With r2SCAN on HSE06 geometries, we obtain for Tc on Al's site in alpha-Al2O3 in R-3c (charge +3, spin 1/2, about C1 symmetry, nucleus: Al with 6 O at 1.81 to 2.08 Å, 3.61 Å from the atom with the most spin) (remark: the isotropic part lacks core polarization) a ²⁷Al isotropic hyperfine coupling constant of 6.50 MHz and a b(²⁷Al) = (A_∥ − A_iso)/2 of 1.30 MHz.